First-principles data

formula  symmetry  case  experiment  method  remark  result
GeSi5C2  Pmm2  -  -  HISS  doubtful  calculated smallest direct gap 0.684 eV
CdMg₄O₅  I4̄m2  strained +2.25% in shear between [001] and [100]  -  r2SCAN  -  energy relative to the unstrained cell 1.213 meV/atom; shear stress 1.366 GPa
Mg2Si  Fm-3m  -  thermal conductivity = 7.9 W/(m K) (298 K, lattice part)  r2SCAN  -  mean lattice thermal conductivity at 300 K 12.92 W/(m K); mean lattice thermal conductivity at 300 K with a single isotope of each element 14.06 W/(m K)
Au₂CuAl  P4/mmm  at the lattice parameters of Pt₂CuAl  -  MS-PBEl  -  density of states within about 0.2 eV of the Fermi level 0.277 states/eV per atom; mean Fermi velocity 10.97 10⁵ m/s
Cs₂MoOF₅  I4mm  biaxial ε_∥ = -2.4%, (001) plane  -  HSE06  -  volume 21.8 Å³ per atom
MgCd₂ZnSO₃  Pm  +1.6% axial strain in the [010] direction  -  HSE06  without LO-TO splitting  highest zone-center phonon 527 cm⁻¹
AgGa₅Te₈  P4̄2m  -  -  PBEsol  -  volume 30.1 Å³ per atom
Sc₃Ru₂Zn  P4/mmm  -  -  PBEsol  -  calculated band gap 0.00 eV
K₃Au₃P₂  R3̄m  -  -  LDA  -  calculated smallest direct gap 1.044 eV
SrPt₆B₂  P6/mmm  -  -  r2SCAN  -  phonon-limited resistivity at 300 K 8.4 μΩ cm
Sc3Tl2InSe6  C2/m  -  -  PBEsol  -  lowest optical phonon at the zone centre (negative if imaginary) 29.81 cm⁻¹
Zr₃S₂Se₄  P3̄m1  biaxial ε_∥ = +1%, (0001) plane  -  GFN1-xTB (tight binding)  doubtful: it relaxed to a cell whose proportions differ from the given one's by over 8%; without LO-TO splitting  highest zone-center phonon 267 cm⁻¹
InGa3Te3Se  P3m1  +1.5% biaxial strain in the (0001) plane, other dimensions held  -  DSH  -  calculated band gap 1.29 eV
Ta5Zn  P-62m  -  -  rVV10  -  calculated band gap 0.00 eV
BaCdIn₃  I4̄m2  -1% axial strain in the [100] direction  -  PBEsol  -  calculated band gap 0.00 eV
TiMoCu  P4/nmm  biaxial ε_∥ = -1.5%, (100) plane  -  TASK  -  density of states within about 0.2 eV of the Fermi level 0.453 states/eV per atom